According to DFT (PBEsol), a sheet of CrCl3 (+3% biaxial strain in its plane) (remark: without LO-TO splitting) has an ω_max(Γ) of 367 cm^-1.
According to DFT (PBE), pyrochlore Bi2Sn2O7 [Fd-3m] has a lattice constant a of 10.75 angstrom, a calculated density of 8.206 g/cm³, a mean NN distance of 2.159 angstrom, a distance from bismuth to the closest atom in its first coordination shell of 2.327 angstrom and a first-shell Bi bond distance (max.) of 2.621 angstrom.
At the DFT (PBE) level, Fe₂CoPd [I4/mmm] shows a cell volume per atom of 12.7 Å³/atom.
At the HSEsol level, Na3GdBr6 [R3] (+1.5% uniaxial strain along [0001], other dimensions held) shows a calculated E_gap of 5.44 eV.
At the DFT (PBEsol) level, Ba₂BiTaO₆ [R3̄] (-2% biaxial strain parallel to (0001)) shows a directionally averaged hole effective mass (harmonic mean) of 0.398 m_0.
According to DFT (PBE), Sr₃Ti₂HfO₉ [P4/mmm] has an E_f of -3.20 eV atom⁻¹.
At the MACE-MPA-0+D3(BJ) (machine-learned potential) level, In2GaAlSe6 [Cm] shows an E_f of -0.59 eV atom⁻¹.
According to DFT (PBEsol), antifluorite Rb2S [Fm-3m] has a static relative permittivity of 6.3.